Computed values

We ran LDA on r2SCAN+rVV10 geometries on a freestanding HfO₂ membrane with (110) faces and 8 cation layers, derived from the polar oIII polymorph (Pca2_1) (polar axis c, with 2 × (O replaced by 2 F) on each face per 36 Å² cell) (remark: not checked against measurements) and found that its γ_surf (mean of both faces, relative to the crystal and free HF and H2O at 0 K) is -0.38 J/m², its energy with respect to the bulk monoclinic (P21/c) phase and isolated HF and H₂O molecules at 0 K is -58.9 meV per cation, its polymorph energy of the bulk from which the slab was cut, measured from the monoclinic (P21/c) bulk is 48.6 meV per cation, its total-energy change per oxygen atom of the bare film replaced by 2 F, with uptake of HF and release of H₂O (exothermic if negative) is -2.562 eV and its abs. face-to-face vacuum-level offset is 0.01 eV. When a freestanding (100)-oriented monoclinic ZrO₂ (P21/c) thin film with a thickness of 6 cation layers (at -1.5% biaxial strain, bare) is calculated with one-shot HSE06 on r2SCAN+rVV10 orbitals and geometries (remark: not checked against measurements), the γ_surf (mean of both faces, relative to the equally strained crystal) is 1.67 J/m², the energy difference ΔE relative to the undeformed monoclinic (P21/c) bulk crystal is 485.0 meV per cation and the E_bulk(parent crystal, same strain) − E_bulk(monoclinic P21/c, unstrained) is 17.5 meV per cation. We ran r2SCAN+rVV10//rev-vdW-DF2 on WSi₂(001) (#139) (outer planes as cut: W/Si/Si/W at depths of 0.0/1.3/2.6/3.9 Å, axes: 3.2 × 3.2 × 7.9 Å) (remark: not checked against measurements) and found that its γ_surf (at mid-range chemical potentials) is 5.09 J/m². When a freestanding (011)-oriented monoclinic Hf₀.₅Zr₀.₅O₂ (P21/c) thin film with a thickness of 8 cation layers (Hf and Zr in alternate planes, at +3% biaxial strain, bare) is calculated with HSE06 on r2SCAN+rVV10 geometries (remark: not checked against measurements), the γ_surf (mean of both faces, relative to the equally strained crystal) is 1.41 J/m², the energy difference ΔE relative to the undeformed monoclinic (P21/c) bulk crystal is 489.3 meV per cation, the E_bulk(parent crystal, same strain) − E_bulk(monoclinic P21/c, unstrained) is 52.0 meV per cation and the abs. face-to-face vacuum-level offset is 0.06 eV.